Simulation summary

amorphous SiO2 with 4.1 OH per nm², reaction Mo(cht)(CO)3 → Mo(cht)(CO)2* + CO (Mo(cht)(CO)3 = tricarbonyl(cycloheptatriene)molybdenum), 1.45 nm² cell, gas at 10 Pa / transition-state theory on optB88-vdW//r2SCAN+rVV10 (remark: r2SCAN+rVV10 missed its lab check on sticking probabilities; one patch of a glass that a learned potential made; the slab has a lower form) / activation energy of the reaction from the adsorbed state, from the local Arrhenius slope at 250 °C 1.77 eV / lg(k/s⁻¹) for the reaction starting from the adsorbed state, 250 °C -3.0 / common logarithm of the rate coefficient for the reverse process (per second) at 250 °C 10.2 / log10 of the reactive uptake coefficient at 250 °C -9.9
clean (110) facet of Cu, reaction [C4H9S]* + Hf(NMe2)4 → NMe2* + [C4H9S]Hf(NMe2)3 (Hf(NMe2)4 = tetrakis(dimethylamido)hafnium) at a full inhibitor layer of butanethiol (bound by BuSH → C4H9S* + ½ H2; 5.6 per nm²), 1.08 nm² cell, gas at 10 Pa / transition-state theory on r2SCAN+rVV10 (remark: not checked against measurements; a structure isn't fully relaxed; a surface atom is drawn up, over an unknown barrier; an inhibitor lifts off the surface, over an unknown barrier; from a constrained structure, not a true saddle; includes a rearrangement of the surface; the top may be a constrained point on the way into the layer; with estimated vibrations) / activation energy of the reaction from the adsorbed state, from the local Arrhenius slope at 250 °C 2.64 eV / log10 of the prefactor of the reaction from the adsorbed state in s⁻¹ at 250 °C 9.9 / lg(k/s⁻¹) for the reaction starting from the adsorbed state, 250 °C -15.6 / log10 of the reactive uptake coefficient at 250 °C -30.5
bare Ru(0001), reaction RuO4 → RuO3* + O* at a full inhibitor layer of ethanethiol (bound by EtSH → C2H5S* + ½ H2; 6.3 per nm²), 1.57 nm² cell, gas at 10 Pa / transition-state theory on rev-vdW-DF2//r2SCAN+rVV10 (remark: not checked against measurements; each molecule is taken to wait as the bound ion; from a constrained structure, not a true saddle; the adsorbed precursor is ionized, so this holds only at about one per cell; the inhibitors move aside, over an unknown barrier; the rate leaves out the wait in a deeper state, so may be far too fast; the top may be a constrained point on the way into the layer; with estimated vibrations) / activation energy of the reaction from the adsorbed state, from the local Arrhenius slope at 250 °C 1.05 eV / lg(k/s⁻¹) for the reaction starting from the adsorbed state, 250 °C 1.6
amorphous HfO2 with 6.7 OH per nm², reaction O-H* + Ru(PhEt)(Et-chd) → O-Ru(PhEt)(Et-chd·H)* (Ru(PhEt)(Et-chd) = (1-ethyl-1,4-cyclohexadiene)(ethylbenzene)ruthenium), 1.19 nm² cell, gas at 10 Pa / transition-state theory on HSE06-D3(BJ)//r2SCAN+rVV10 (remark: r2SCAN+rVV10 missed its lab check on sticking probabilities; a lower path may exist; a structure isn't fully relaxed; crowded by its periodic images; one patch of a glass that a learned potential made) / activation energy of the reaction from the adsorbed state, from the local Arrhenius slope at 250 °C 1.55 eV / lg(k/s⁻¹) for the reaction starting from the adsorbed state, 250 °C -2.7 / common logarithm of the rate coefficient for the reverse process (per second) at 250 °C 6.1 / base-10 logarithm of the per-site forward rate in s⁻¹ at 250 °C, assuming no reverse reaction -3.0
amorphous Si3N4 with 4.3 NH2 and 4.3 NH per nm², reaction N-H* + TiCl4 → N-TiCl3* + HCl at a full inhibitor layer of acetic acid (bound by AcOH + NH2* → C2H3O2* + NH3; 4.3 per nm²), less one molecule per cell,, 1.16 nm² cell, gas at 10 Pa / transition-state theory on ωB97M-V//r2SCAN+rVV10 (remark: not checked against measurements; its edge-sharing tetrahedra may be unusually reactive; one patch of a glass that a learned potential made; the slab has a lower form; with estimated vibrations) / activation energy of the reaction from the adsorbed state, from the local Arrhenius slope at 250 °C 1.40 eV / lg(k/s⁻¹) for the reaction starting from the adsorbed state, 250 °C -0.4 / common logarithm of the rate coefficient for the reverse process (per second) at 250 °C 8.8 / log10 of the reactive uptake coefficient at 250 °C -2.8
clean TiN(100) surface, reaction RuCp2 → C10H9Ru* + H* (by C-H scission, with the H going to the surface's N; RuCp2 = bis(cyclopentadienyl)ruthenium) at a full inhibitor layer of butanal (bound by butanal → C4H7O* + ½ H2; 5.6 per nm²), 1.78 nm² cell, gas at 10 Pa / transition-state theory on r2SCAN+rVV10 (remark: not checked against measurements; a spectator ligand has slipped on or left its metal; an unconfirmed saddle; the inhibitors move aside, over an unknown barrier; with estimated vibrations) / activation energy of the reaction from the adsorbed state, from the local Arrhenius slope at 250 °C 3.55 eV / log10 of the prefactor of the reaction from the adsorbed state in s⁻¹ at 250 °C 12.8 / lg(k/s⁻¹) for the reaction starting from the adsorbed state, 250 °C -21.5 / common logarithm of the rate coefficient for the reverse process (per second) at 250 °C 11.7 / base-10 logarithm of the per-site forward rate in s⁻¹ at 250 °C, assuming no reverse reaction -28.6
bare W(110), reaction C11H19O2* + H2O → Hthd + OH* at a full inhibitor layer of 2,2,6,6-tetramethyl-3,5-heptanedione (enol) (bound by Hthd → C11H19O2* + ½ H2; 1.3 per nm²), 1.48 nm² cell, gas at 10 Pa / transition-state theory on rev-vdW-DF2//r2SCAN+rVV10 (remark: r2SCAN+rVV10 missed its lab check on layers' densities and losses; a higher saddle may lie on the way) / activation energy of the reaction from the adsorbed state, from the local Arrhenius slope at 250 °C 0.49 eV / lg(k/s⁻¹) for the reaction starting from the adsorbed state, 250 °C 6.6 / common logarithm of the rate coefficient for the reverse process (per second) at 250 °C 12.6 / log10 of the reactive uptake coefficient at 250 °C -19.2
Si(110) covered by a monolayer of hydrogen (one atom bound to each uppermost Si), reaction Si-H* + SiMe3(NMe2) → Si-SiMe3* + HNMe2 (SiMe3(NMe2) = (dimethylamino)trimethylsilane), 1.25 nm² cell, gas at 10 Pa / transition-state theory on HSE06-D3(BJ)//r2SCAN+rVV10 (remark: r2SCAN+rVV10 missed its lab check on sticking probabilities; a higher saddle may lie on the way; the saddle covers only part of the step) / activation energy of the reaction from the adsorbed state, from the local Arrhenius slope at 250 °C 1.72 eV / lg(k/s⁻¹) for the reaction starting from the adsorbed state, 250 °C -6.5 / common logarithm of the rate coefficient for the reverse process (per second) at 250 °C -2.5 / log10 of the reactive uptake coefficient at 250 °C -19.2